Simulation summary

At the r2SCAN level, orthorhombic Sc2Pt2Al (space group Immm, No. 71) (constrained to the Sc2Co2Al lattice) shows a mean distance to the nearest neighbour of 2.504 Å and a mean distance from the Pt site to its 10 nearest neighbours of 2.647 Å.
At the LDA level, monoclinic NaH2I (space group P2_1/m, No. 11) shows a volume of 21.1 Å³/atom.
At the r2SCAN level, Hf3O5 (space group C2/c) shows a mean distance from the Hf site to its 6 nearest neighbours of 2.144 Å.
At the r²SCAN+D3(BJ) level, hexagonal vanadium disulfide (space group P-6m2, No. 187) shows a reflectance at 589 nm of 41.35 %, a refractive index at 589 nm of 3.853, an extinction coefficient at 589 nm of 1.651, a refractive index at 193 nm of 1.220 and an extinction coefficient at 193 nm of 1.870.
At the HSE06 level, Ca3GeSe4 (space group P4/mmm) shows a theoretical band gap of 1.43 eV.
According to r2SCAN, hexagonal Nb4ZnAlC2 (space group P-6m2, No. 187) has an energy of formation of -0.54 eV/atom.
According to r2SCAN, monoclinic Rh3Pt2Ni (space group C2/m, No. 12) has a density of 15.07 g/cm³, a mean distance to the nearest neighbour of 2.646 Å, a lattice constant a of 11.71 Å, a lattice constant b of 2.710 Å, a lattice constant c of 5.397 Å and a β of the conventional cell of 102.7 °.
At the HSE06 level, Li4SnSiS6 (space group P1) (+4.5% uniaxial strain along [100]) shows an onset of strong absorption (10 per μm) of 3.772 eV, a reflectance at 589 nm of 13.50 %, a refractive index at 589 nm of 2.162, an extinction coefficient at 589 nm of 0.000, a refractive index at 193 nm of 2.596 and an extinction coefficient at 193 nm of 1.025.
According to LDA, Rh8Cu (space group I4/mmm) (at 16 GPa) has a theoretical band gap of 0.00 eV.
At the PET-MAD-S 1.6 (machine-learned potential) level, Na2TlInBr4 (space group P-1) shows a transverse speed of sound in a polycrystal of 1.355 km/s and an elastic Debye temperature of 142.4 K.
At the r2SCAN level, tetragonal VNi6Si (space group P4/mmm, No. 123) (ε_[100] = +0.8%, uniaxial) shows a density of states within about 0.2 eV of the Fermi level of 0.715 states/eV per atom, an energy relative to the unstrained cell of 0.376 meV/atom and a uniaxial stress, positive in tension of 1.587 GPa.
According to r2SCAN, PbSi7C3Ge5 (space group R3m) (at 12 GPa) has a theoretical band gap of 0.00 eV.
At the sX-LDA level, orthorhombic Br3F (space group Cmc2_1, No. 36) shows a theoretical smallest direct gap of 2.771 eV and a hole mass (harmonic mean over directions) of 3.208 m_e.
At the PET-MAD-S 1.6 (machine-learned potential) level, tetragonal Ba2IrRhBi2F2 (space group P-4m2, No. 115) shows a lowest optical phonon at the zone centre (negative if imaginary) of 52.22 cm⁻¹.
According to HSE06, monoclinic BaVAs2O8 (space group C2/m, No. 12) (at 5 GPa) has a net moment of 0.08 μB/atom.
At the r2SCAN level, tetragonal BaSrCl4 (space group P4/mmm, No. 123) shows a bulk modulus of 35 GPa.